crystal; space group; system; functional; remark; result
cubic CsSnBr3; -; -; GLLB-SC; -; mh* (harmonic average over directions) 0.074 m₀
HfZrO4; Pc; +0.8% uniaxial strain along [010]; GGA-PBEsol; -; "mh* (harmonic average over directions) 1.991 m₀; ΔE vs. the undeformed cell 0.640 meV/atom; σ (uniaxial, tension positive) 2.479 GPa"
KLiTaNbO6; R3; -; GGA-PBEsol; doubtful; mh* (harmonic average over directions) 1.923 m₀
Zn5S3Se2; Cm; -; GGA-PBEsol; -; mh* (harmonic average over directions) 0.331 m₀
GaAl4As5; Imm2; -; LDA; -; "mh* (harmonic average over directions) 0.206 m₀; G_VRH 41.66 GPa; Young's modulus (Voigt–Reuss–Hill average) 105.5 GPa; Hill-averaged Poisson ratio 0.266; theoretical Vickers hardness (Hv, empirical model) 6.290 GPa"
Mg5Zn2O7; I4/mmm; +1.2% uniaxial strain along [001]; GGA-PBE; -; "mh* (harmonic average over directions) 0.856 m₀; ΔE vs. the undeformed cell 0.772 meV/atom; σ (uniaxial, tension positive) 2.193 GPa"
CdZnTe2; P3m1; -; r²SCAN; -; mh* (harmonic average over directions) 0.270 m₀
Sc3SbSe3Te3; Pm; -; PBE+D3(BJ); -; mh* (harmonic average over directions) 0.333 m₀
GaAl3PAs3; Cm; +1.6% uniaxial strain along [010]; SCAN; -; mh* (harmonic average over directions) 0.239 m₀
rock-salt RbF; Fm-3m; -3% biaxial strain in the (110) plane, other dimensions held; PBE+D4; doubtful; mh* (harmonic average over directions) 2.668 m₀
ScPbPBr2; P-6m2; -; rVV10; -; mh* (harmonic average over directions) 0.935 m₀
NbW2ReSe8; Pmm2; -; rev-vdW-DF2; -; mh* (harmonic average over directions) 0.992 m₀
SnMgS2; P4mm; -; rev-vdW-DF2; -; mh* (harmonic average over directions) 0.734 m₀
vacancy-ordered double perovskite Cs2PtCl6; -; +0.75% biaxial strain in the (001) plane; WC; doubtful; mh* (harmonic average over directions) 3.308 m₀
MnS; Cmc21; -; GGA-PBEsol; doubtful; mh* (harmonic average over directions) 1.195 m₀
SiGe; P21/m; +1% biaxial strain in the (001) plane; GGA-PBE; -; "mh* (harmonic average over directions) 0.123 m₀; ΔE vs. the undeformed cell 2.297 meV/atom; average in-plane normal stress (+ tensile, − compressive) 1.702 GPa"
InSc3O6; Cm; -; vdW-DF2; -; mh* (harmonic average over directions) 2.646 m₀
BaSrHf2O6; P4/mmm; -; GGA-PBE; doubtful; mh* (harmonic average over directions) 1.248 m₀
SnC2Si9; P3; +1% biaxial strain in the (0001) plane; GFN1-xTB (tight binding); -; "mh* (harmonic average over directions) 0.869 m₀; ΔE vs. the undeformed cell 2.736 meV/atom; average in-plane normal stress (+ tensile, − compressive) 2.383 GPa"
PbGeC2; P-4m2; -; LDA; -; "mh* (harmonic average over directions) 0.169 m₀; G_VRH 94.11 GPa; Young's modulus (Voigt–Reuss–Hill average) 228.1 GPa; C11 280.2 GPa; C12 28.56 GPa"
Ag2O3; Fdd2; -1.5% uniaxial strain along [001], other dimensions held; GGA-PBE; doubtful; mh* (harmonic average over directions) 3.016 m₀
Sr2InVO6; Fm-3m; +2.25% shear strain between [110] and [001]; r²SCAN; -; "mh* (harmonic average over directions) 1.278 m₀; ΔE vs. the undeformed cell 1.505 meV/atom; τ 1.695 GPa"
Ge3Si3N8; R-3m; +1.5% biaxial strain in the (0001) plane; PBE+D3(BJ); -; "mh* (harmonic average over directions) 0.859 m₀; ΔE vs. the undeformed cell 8.232 meV/atom; average in-plane normal stress (+ tensile, − compressive) 9.491 GPa"
InGaS2; -; sheet, on the lattice of InGaSe2; LDA; doubtful; mh* (harmonic average over directions) 2.050 m₀
Sn2SSe; -; 2D sheet, on the lattice of Ge2SSe; GGA-PBEsol; -; mh* (harmonic average over directions) 0.170 m₀
ScInN2; R-3m; -; GGA-PBE; -; "mh* (harmonic average over directions) 0.427 m₀; G_VRH 100.6 GPa; Young's modulus (Voigt–Reuss–Hill average) 253.1 GPa; C11 351.5 GPa; C12 99.20 GPa"
Pb2HfSnO6; R3m; -; GGA-PBEsol; -; mh* (harmonic average over directions) 0.877 m₀
LaAlO3; Imma; +3.6% biaxial strain in the (001) plane; r²SCAN; doubtful; mh* (harmonic average over directions) 1.626 m₀
InGaP2; R3m; +2% biaxial strain in the (0001) plane; r²SCAN+D4; -; mh* (harmonic average over directions) 0.241 m₀
Bi2Te2Se; -; 2D sheet; LDA; -; mh* (harmonic average over directions) 0.496 m₀
KAu3S2; C2/m; -0.75% biaxial strain in the (001) plane; GGA-PBE; doubtful; mh* (harmonic average over directions) 1.868 m₀
BiAlO3; R-3; at 4.5 GPa; GGA-PBEsol; -; mh* (harmonic average over directions) 0.982 m₀